Calculated properties

formula, symmetry, system, method, density of states N(E) averaged over approximately EF ± 0.2 eV [states/eV per atom]
ScLa3, "Imm2, no. 44", "(100) face, d_slab = 7.2 Å", optB88-vdW, 1.625